Computed values

AgCu5Sn2 (Pm), +2% biaxial strain in the (100) plane / PBEsol / lattice parameter along the a axis: 7.173 Å / unit-cell parameter b: 4.389 Å / c lattice constant: 7.627 Å / ρ_calc: 9.259 g cm⁻³ / mean nearest-neighbour (NN) spacing: 2.621 Å / minimum first-shell distance around Sn: 2.653 Å